First-principles data

crystal & space group & case & theory & result \\
\hline
Al5GaCo6 & Cmmm & biaxially strained by +1% in the (001) plane & r²SCAN & longest center-to-vertex distance in the Co coordination polyhedron 2.469 Å; out-of-plane strain ε⊥ for the (001) orientation -0.739 % \\
Ag4Pt4ScY3 & Cm & [100] axis strained by +3.6%, remaining dimensions unchanged & r²SCAN & density of states within about 0.4 eV of the Fermi energy 0.456 states/eV per atom; E(ε) − E(0) 12.57 meV/atom; tension-positive uniaxial stress 5.337 GPa \\